* amorphous InGaZnO₄ generated with a cooling rate of 3 K/ps, Zn atom (bonded to 4 O at 1.92 to 2.06 Å), defect-free, quenched sample 5: HSE06 on r²SCAN geometries (remark: such values missed their lab check; a learned potential made the glass) nuclear quadrupole coupling constant C_Q of ⁶⁷Zn 25.2 MHz